Simulation summary

At the PBEsol level, HgZn3Se3Te (R3m) shows a Hill shear modulus of 22.47 GPa, an aggregate Young's modulus Y (VRH) of 59.50 GPa, an elastic constant C11 of 89.19 GPa, an elastic constant C12 of 39.55 GPa, an elastic constant C13 of 36.46 GPa and an elastic constant C33 of 104.0 GPa.
At the PET-OMAD-S+D3(BJ) (machine-learned potential) level, ordered Cd₀.₇₅Zn₀.₂₅Te (#6) shows a Hill shear modulus of 14.57 GPa, an aggregate Young's modulus Y (VRH) of 39.60 GPa, a VRH Poisson's ratio of 0.359, a polycrystalline longitudinal sound velocity of 3.311 km s⁻¹, a shear sound speed (polycrystalline) of 1.553 km s⁻¹ and a Debye temperature Θ_D from the average sound velocity of 165.0 K.
At the PET-MAD-S 1.6+D3(BJ) (machine-learned potential) level, Ca₂In₂Se₅ (#164) shows a Hill shear modulus of 14.47 GPa, an aggregate Young's modulus Y (VRH) of 38.22 GPa, an elastic constant C11 of 66.22 GPa, an elastic constant C12 of 30.36 GPa, an elastic constant C13 of 18.93 GPa and an elastic constant C33 of 54.52 GPa.
According to HSEsol, silver dithionate (#11) has a Hill shear modulus of 24.95 GPa, an aggregate Young's modulus Y (VRH) of 66.10 GPa, a VRH Poisson's ratio of 0.325, a polycrystalline longitudinal sound velocity of 4.238 km s⁻¹, a shear sound speed (polycrystalline) of 2.159 km s⁻¹ and a Debye temperature Θ_D from the average sound velocity of 317.6 K.
At the SOGGA level, ZnHg₂Te₃ (#119) shows a Hill shear modulus of 16.51 GPa, an aggregate Young's modulus Y (VRH) of 44.24 GPa, an elastic constant C11 of 71.94 GPa, an elastic constant C12 of 26.80 GPa, an elastic constant C13 of 39.56 GPa and an elastic constant C33 of 59.05 GPa.
At the LDA level, RbAgSnCl₆ (#149) shows a Hill shear modulus of 4.05 GPa, an aggregate Young's modulus Y (VRH) of 11.26 GPa, an elastic constant C11 of 33.86 GPa, an elastic constant C12 of 25.86 GPa and an elastic constant C13 of 14.76 GPa.
At the GFN1-xTB (tight binding) level, Ga5NAs4 (I-4m2) shows a Hill shear modulus of 31.07 GPa, an aggregate Young's modulus Y (VRH) of 79.90 GPa, an elastic constant C11 of 116.4 GPa, an elastic constant C12 of 29.71 GPa, an elastic constant C13 of 45.17 GPa and an elastic constant C33 of 87.98 GPa.
According to PBEsol, InGa3AsSb3 (Pm) has a Hill shear modulus of 26.93 GPa, an aggregate Young's modulus Y (VRH) of 68.77 GPa, an ω_max(Γ) of the simulation cell of 220.9 1/cm, a VRH Poisson's ratio of 0.277, a Vickers hardness (empirical model) of 4.066 GPa and a polycrystalline longitudinal sound velocity of 3.961 km s⁻¹.
At the PBEsol level, LaNaOTe (#129) shows a Hill shear modulus of 29.40 GPa, an aggregate Young's modulus Y (VRH) of 74.65 GPa, an elastic constant C11 of 102.6 GPa, an elastic constant C12 of 35.52 GPa and an elastic constant C13 of 34.20 GPa.
At the PET-OMat-S (machine-learned potential) level, CuCo₂Al₃ (#123) shows a Hill shear modulus of 80.86 GPa, an aggregate Young's modulus Y (VRH) of 205.4 GPa, an elastic constant C11 of 230.4 GPa, an elastic constant C12 of 103.8 GPa, an elastic constant C13 of 123.2 GPa and an elastic constant C33 of 184.6 GPa.
At the rVV10 level, ScBrI₂ (#12) shows a Hill shear modulus of 12.65 GPa, an aggregate Young's modulus Y (VRH) of 31.73 GPa and a VRH Poisson's ratio of 0.254.
According to PBEsol, MgYNO (#123) has a Hill shear modulus of 115.5 GPa, an aggregate Young's modulus Y (VRH) of 278.4 GPa, an elastic constant C11 of 292.4 GPa, an elastic constant C12 of 66.58 GPa and an elastic constant C13 of 88.59 GPa.
At the PET-OMat-S (machine-learned potential) level, Al₂Ga₃N₄P (#44) shows a Hill shear modulus of 82.91 GPa, an aggregate Young's modulus Y (VRH) of 207.8 GPa, an ω_max(Γ) of the simulation cell of 692.8 1/cm, an energy of mixing ΔE_mix (reference states: Al₅N₄P and Ga₅N₄P, both in space group Imm2) of 8.403 meV atom⁻¹, a VRH Poisson's ratio of 0.253 and a Vickers hardness (empirical model) of 12.52 GPa.
According to MACE-MPA-0 (machine-learned potential), Rb₂TlInBr₄ (#10) has a Hill shear modulus of 6.86 GPa, an aggregate Young's modulus Y (VRH) of 17.90 GPa, a VRH Poisson's ratio of 0.305, a polycrystalline longitudinal sound velocity of 2.430 km s⁻¹, a shear sound speed (polycrystalline) of 1.288 km s⁻¹ and a Debye temperature Θ_D from the average sound velocity of 124.7 K.
According to PET-MAD-S 1.6 (machine-learned potential), TiRh₂Al (#123) (remark: doubtful: it relaxed to a cell whose proportions differ from the given one's by over 8%) has a Hill shear modulus of 47.40 GPa, an aggregate Young's modulus Y (VRH) of 130.0 GPa, an elastic constant C11 of 218.1 GPa, an elastic constant C12 of 110.9 GPa, an elastic constant C13 of 174.1 GPa and an elastic constant C33 of 223.1 GPa.
At the PBEsol level, Li₂HgPbTe₄ (#121) shows a Hill shear modulus of 6.78 GPa, an aggregate Young's modulus Y (VRH) of 18.74 GPa, an elastic constant C11 of 36.70 GPa, an elastic constant C12 of 26.83 GPa, an elastic constant C13 of 21.58 GPa and an elastic constant C33 of 28.81 GPa.
According to PET-OMat-S (machine-learned potential), Cu₃RhAl₄ (#229) has a Hill shear modulus of 42.58 GPa, an aggregate Young's modulus Y (VRH) of 115.5 GPa, an ω_max(Γ) of the simulation cell of 322.5 1/cm and a VRH Poisson's ratio of 0.356.
According to PET-OMAD-S (machine-learned potential), Nb₂MoRu (#225) has a Hill shear modulus of 93.79 GPa, an aggregate Young's modulus Y (VRH) of 246.8 GPa, an elastic constant C11 of 394.0 GPa, an elastic constant C12 of 138.4 GPa, an elastic constant C44 of 76.11 GPa and a VRH Poisson's ratio of 0.316.
According to SevenNet-0 (machine-learned potential), ordered Mg₀.₅Cd₀.₅Be₂Te₃ (#156) has a Hill shear modulus of 14.21 GPa, an aggregate Young's modulus Y (VRH) of 38.59 GPa, an elastic constant C11 of 64.02 GPa, an elastic constant C12 of 34.33 GPa, an elastic constant C13 of 31.45 GPa and an elastic constant C33 of 88.62 GPa.
According to PET-OMat-S (machine-learned potential), V₃CuAg (#63) has a Hill shear modulus of 41.66 GPa, an aggregate Young's modulus Y (VRH) of 114.2 GPa, an ω_max(Γ) of the simulation cell of 295.6 1/cm, an energy of mixing ΔE_mix (reference states: V₃Ag₂ and V₃Cu₂, both in space group I4/mmm) of 47.05 meV atom⁻¹, a VRH Poisson's ratio of 0.370 and a polycrystalline longitudinal sound velocity of 5.144 km s⁻¹.
At the PET-OMat-S (machine-learned potential) level, SrAu5Zn (I-4m2) shows a Hill shear modulus of 18.34 GPa, an aggregate Young's modulus Y (VRH) of 51.56 GPa, an elastic constant C11 of 109.0 GPa, an elastic constant C12 of 94.91 GPa, an elastic constant C13 of 65.19 GPa and an elastic constant C33 of 156.3 GPa.
At the SevenNet-0 (machine-learned potential) level, Ni₂AuPb (#123) shows a Hill shear modulus of 23.83 GPa, an aggregate Young's modulus Y (VRH) of 67.15 GPa, an elastic constant C11 of 164.9 GPa, an elastic constant C12 of 94.87 GPa, an elastic constant C13 of 109.4 GPa and an elastic constant C33 of 153.0 GPa.
According to PET-OMAD-S (machine-learned potential), NaCaBN2 (I-4m2) has a Hill shear modulus of 11.36 GPa, an aggregate Young's modulus Y (VRH) of 31.89 GPa, an elastic constant C11 of 80.55 GPa, an elastic constant C12 of 51.25 GPa, an elastic constant C13 of 39.02 GPa and an elastic constant C33 of 78.16 GPa.
At the r²SCAN level, ordered Al₀.₅In₀.₅N (#115) shows a Hill shear modulus of 85.24 GPa, an aggregate Young's modulus Y (VRH) of 219.7 GPa, an ω_max(Γ) of the simulation cell of 663.1 1/cm, an energy of mixing ΔE_mix (reference states: AlN and InN, both in space group F4̄3m) of 64.17 meV atom⁻¹, a VRH Poisson's ratio of 0.289 and a polycrystalline longitudinal sound velocity of 7.216 km s⁻¹.
According to PET-OMat-S (machine-learned potential), Ca₄NPTe (#63) has a Hill shear modulus of 33.51 GPa, an aggregate Young's modulus Y (VRH) of 82.64 GPa, a VRH Poisson's ratio of 0.233, a polycrystalline longitudinal sound velocity of 5.462 km s⁻¹, a shear sound speed (polycrystalline) of 3.223 km s⁻¹ and a Debye temperature Θ_D from the average sound velocity of 366.2 K.
At the PET-OMAD-S (machine-learned potential) level, TaRu₂In (#225) shows a Hill shear modulus of 112.7 GPa, an aggregate Young's modulus Y (VRH) of 290.5 GPa, an elastic constant C11 of 360.6 GPa, an elastic constant C12 of 163.5 GPa, an elastic constant C44 of 123.3 GPa and a VRH Poisson's ratio of 0.289.
At the SevenNet-0+D3(BJ) (machine-learned potential) level, ordered In₀.₇₅Ga₀.₂₅Te₀.₂₅Se₀.₅S₀.₂₅ (#8) shows a Hill shear modulus of 11.03 GPa, an aggregate Young's modulus Y (VRH) of 29.32 GPa, an ω_max(Γ) of the simulation cell of 263.9 1/cm, an energy of mixing ΔE_mix (reference states: In₄TeSe₂S and Ga₄TeSe₂S, both in space group Cm) of 20.87 meV atom⁻¹ and a VRH Poisson's ratio of 0.330.
At the PET-MAD-S 1.6 (machine-learned potential) level, TiIn₃ (#139) shows a Hill shear modulus of 40.30 GPa, an aggregate Young's modulus Y (VRH) of 101.7 GPa, an elastic constant C11 of 121.6 GPa, an elastic constant C12 of 61.64 GPa, an elastic constant C13 of 37.31 GPa and an elastic constant C33 of 124.6 GPa.
At the PET-OMAD-S (machine-learned potential) level, ordered Sn₂.₅Ge₀.₅C₂ (#8) shows a Hill shear modulus of 61.00 GPa, an aggregate Young's modulus Y (VRH) of 153.3 GPa, a VRH Poisson's ratio of 0.256, a Vickers hardness (empirical model) of 9.211 GPa, a polycrystalline longitudinal sound velocity of 5.298 km s⁻¹ and a shear sound speed (polycrystalline) of 3.032 km s⁻¹.
According to PBEsol, KLiCdS₂ (#13) has a Hill shear modulus of 7.48 GPa, an aggregate Young's modulus Y (VRH) of 19.26 GPa, a VRH Poisson's ratio of 0.288, a polycrystalline longitudinal sound velocity of 2.934 km s⁻¹ and a shear sound speed (polycrystalline) of 1.601 km s⁻¹.
According to PBEsol, ordered In₀.₈Al₀.₂N (#160) has a Hill shear modulus of 57.82 GPa, an aggregate Young's modulus Y (VRH) of 153.1 GPa, an elastic constant C11 of 235.4 GPa, an elastic constant C12 of 101.6 GPa, an elastic constant C13 of 87.26 GPa and an elastic constant C33 of 282.0 GPa.
At the SevenNet-l3i5 (machine-learned potential) level, Sr₂HfPtO₆ (#12) shows a Hill shear modulus of 38.23 GPa, an aggregate Young's modulus Y (VRH) of 106.7 GPa, a VRH Poisson's ratio of 0.395, a polycrystalline longitudinal sound velocity of 5.230 km s⁻¹, a shear sound speed (polycrystalline) of 2.176 km s⁻¹ and a Debye temperature Θ_D from the average sound velocity of 309.6 K.